Simulation summary

crystal, symmetry, experimental value, theory, remark, result
BaNiPuS4, P-1, -, r²SCAN, -, ΔE_hull 62 meV atom⁻¹; cohesive energy (E_coh) 4.70 eV atom⁻¹; mass per unit volume 5.71 g/cm3; ΔHf (incl. SOC) -1.601 eV atom⁻¹
V2Re, I4/mmm, -, r²SCAN, -, ⟨ε2^inter⟩ (800–2500 nm) 40
Tl2LaMnBr8, P-1, -, r²SCAN+U+rVV10, -, net magnetic moment μ 0.33 μB per atom
AcMg2VN4, Pmn21, -, r²SCAN shifted to the HSE06 gap, -, n∞ 2.41; electronic dielectric constant 5.80; refractive index at a wavelength of 589 nm 2.53; birefringence Δn at long wavelengths 0.059; birefringence (λ = 589 nm) 0.068; Abbe coefficient 15
K4GaBr7, C2, -, r²SCAN+rVV10, -, 3p-projected electron count per K site in the occupied bands 6.0; K 3p-band center vs. VBM (occupied states) -12.03 eV; 4s-projected electron count per Ga site in the occupied bands 1.0; Ga 4s-band center vs. VBM (occupied states) -7.09 eV; 4p-projected electron count per Ga site in the occupied bands 1.6; 4p-projected electron count per Br site in the occupied bands 5.6
SrSbTe2F, "P4/nmm, no. 129", -, r²SCAN+rVV10, -, mass per unit volume 5.69 g/cm3
C7H5LaO7S, "P-1, no. 2", -, r²SCAN+rVV10, -, minimum H–O interatomic distance 0.97 Å; minimum H–C interatomic distance 1.08 Å; minimum C–O interatomic distance 1.25 Å; nearest-neighbour spacing d(C–C) 1.38 Å; minimum O–S interatomic distance 1.46 Å; minimum La–O interatomic distance 2.44 Å
Ca3Rh2H12, P-3m1, -, r²SCAN, -, in-plane (ab) hole effective mass 1.2 m_e; effective hole mass along the crystallographic c axis 0.84 m_e
Ca5Bi3O12, P-62m, -, r²SCAN, -, interband contribution to ε2 at 0.5 eV 0.48; interband contribution to ε2 at 0.75 eV 0.17; interband contribution to ε2 at 1 eV 0.07; interband contribution to ε2 at 1.25 eV 0.03; interband contribution to ε2 at 1.5 eV 0.00; interband contribution to ε2 at 2 eV 0.00
VGeSb, "P4/nmm, no. 129", -, r²SCAN, -, reflectance (λ = 450 nm) 55 %; reflectance (λ = 550 nm) 54 %; reflectance (λ = 633 nm) 53 %; reflectance (λ = 650 nm) 53 %
rock-salt RbF, Fm-3m, "C11 = 57 GPa (rock salt, single crystal), C12 = 14 GPa (NaCl type, single crystal, 298 K), C44 = 9.52 GPa (NaCl structure, single crystal, adiabatic, extrapolated to 0 K)", r²SCAN, -, elastic constant C11 65.1 GPa; elastic constant C12 13.1 GPa; elastic constant C44 9.2 GPa
RaRuF6, "R-3m, no. 166", -, r²SCAN, -, absolute local spin moment on Ru including SOC 1.19 Bohr magnetons
RbMg2Cd2Sb3, "P-4m2, no. 115", -, r²SCAN+rVV10, -, electron density-of-states effective mass 0.65 m_e; conduction band effective density of states Nc at 300 K 1.3e+19 cm⁻³; gap to the next-higher conduction band 0.44 eV; mh 0.63 m_e; density-of-states mass md* for holes 1.5 m_e; valence-band effective DOS at 300 K 4.5e+19 cm⁻³
Ti10CSb6, P-31m, -, r²SCAN, -, total DOS at the Fermi energy calculated with SOC 0.55 per eV per atom
Mn3O4, "C2/m, no. 12", -, r²SCAN+U, -, mean Bader charge on manganese atoms 1.72 e; mean Bader charge on oxygen atoms -1.29 e
YMgCo2Ni2, "Imm2, no. 44", -, r²SCAN, -, shear modulus 48.8 GPa; E-modulus 129 GPa; Poisson's ratio ν 0.32; mass per unit volume 6.74 g/cm3; inverse volume compressibility 121 GPa; universal anisotropy index A^U 0.64
Ta6MoMn5, "Cmmm, no. 65", -, r²SCAN, -, 400–700 nm absorption cross section per volume of a sphere in water in the small-particle limit 7.1 μm²/μm³; 700–1350 nm absorption cross section per volume of a sphere in water in the small-particle limit 2.8 μm²/μm³
CsCrSnCl6, "P312, no. 149", -, r²SCAN+U+rVV10 shifted to the HSE06 gap, -, index of refraction at 589 nm for light polarized perpendicular to the c-axis 1.89; RI at 589 nm (along c) 1.81
MgV4Ru5, "P4/mmm, no. 123", -, r²SCAN, "metallic, and in good metals electrons carry most of the heat", K/μ 2.00; vl 6.30 km s⁻¹; shear-wave speed cs 3.46 km s⁻¹; Debye-averaged speed of sound 3.85 km s⁻¹; Debye temperature θD 479 K; glass limit of κ_lat 1.3 W/(m·K)
Rb2TlInF6, "R-3, no. 148", -, r²SCAN, -, formation energy per atom -2.75 eV atom⁻¹
ScZr3C2S2, P3m1, -, r²SCAN, -, interband contribution to ε2 at 0.5 eV 42; interband contribution to ε2 at 0.75 eV 18; interband contribution to ε2 at 1 eV 19; interband contribution to ε2 at 1.25 eV 19; interband contribution to ε2 at 1.5 eV 15; interband contribution to ε2 at 2 eV 8.8
Sc6GeAs3P2, "C2/m, no. 12", -, r²SCAN, -, 3d-projected electron count per Sc site in the occupied bands 1.8; 4s-projected electron count per Ge site in the occupied bands 1.5; barycentre of the filled part of the Ge 4s band referenced to the Fermi energy -7.92 eV; 4p-projected electron count per Ge site in the occupied bands 3.2; barycentre of the filled part of the Ge 4p band referenced to the Fermi energy -1.42 eV; 4s-projected electron count per As site in the occupied bands 1.6
NdNiGa2, "Cmmm, no. 65", -, r²SCAN, -, perceptual lightness L* 73; CIELAB a* -1; colour coordinate b* 7; C* (CIELAB color) 7
C11H6AgNO4, "P-1, no. 2", -, r²SCAN+rVV10, -, effective mass mn* for electrons 2° away from [110] 3.9 m_e; effective mass mn* for electrons 17° away from [10−1] 15 m_e; effective mass mn* for electrons 12° away from [1−11] 33 m_e
KTi6S8, P-3, -, r²SCAN, -, plasma frequency 2.14 eV; r.m.s. Fermi speed 2.67 ×10⁵ m/s; ρ·λ 32.6 ×10⁻¹⁶ Ω m²; minimum plasma energy ħω_p 1.90 eV; plasma frequency along the direction where it is highest 2.55 eV; resistivity × MFP along the best axis 24.0 ×10⁻¹⁶ Ω m²
Cs2TcOBr5, "I4mm, no. 107", -, r²SCAN+rVV10, -, ΔE_hull 87 meV atom⁻¹; cohesive energy (E_coh) 3.42 eV atom⁻¹; mass per unit volume 4.45 g/cm3
Pb5(AsO4)3Cl, P63/m, -, r²SCAN, -, mean Bader atomic volume of lead 21.5 Å3; mean Bader atomic volume of arsenic 8.0 Å3; mean Bader atomic volume of oxygen 15.2 Å3; mean Bader atomic volume of chlorine 26.9 Å3
Mn2PdPt9, "P4/mmm, no. 123", -, r²SCAN, -, plasma frequency 4.14 eV; r.m.s. Fermi speed 3.50 ×10⁵ m/s; ρ·λ 11.0 ×10⁻¹⁶ Ω m²; minimum plasma energy ħω_p 3.30 eV; plasma frequency along the direction where it is highest 4.50 eV; resistivity × MFP along the best axis 9.57 ×10⁻¹⁶ Ω m²
Ca2FeIr3Ga4, "P-4m2, no. 115", -, r²SCAN, -, 3d-projected electron count per Fe site in the occupied bands 6.6; barycentre of the filled part of the Fe 3d band referenced to the Fermi energy -2.75 eV; 5d-projected electron count per Ir site in the occupied bands 8.3; barycentre of the filled part of the Ir 5d band referenced to the Fermi energy -2.58 eV; 4s-projected electron count per Ga site in the occupied bands 1.3; barycentre of the filled part of the Ga 4s band referenced to the Fermi energy -6.93 eV
MoCrMn, "Imma, no. 74", -, r²SCAN, -, reflectance (λ = 450 nm) 60 %; reflectance (λ = 550 nm) 62 %; reflectance (λ = 633 nm) 61 %; reflectance (λ = 650 nm) 61 %
YNiAs, "P-6m2, no. 187", -, r²SCAN, -, plasma frequency 3.93 eV; r.m.s. Fermi speed 4.73 ×10⁵ m/s; ρ·λ 16.3 ×10⁻¹⁶ Ω m²; minimum plasma energy ħω_p 3.76 eV; plasma frequency along the direction where it is highest 4.02 eV; resistivity × MFP along the best axis 15.5 ×10⁻¹⁶ Ω m²
SrNd2Al2O7, I4/mmm, -, r²SCAN shifted to the HSE06 gap, -, index of refraction at 589 nm for light polarized perpendicular to the c-axis 1.96; RI at 589 nm (along c) 1.99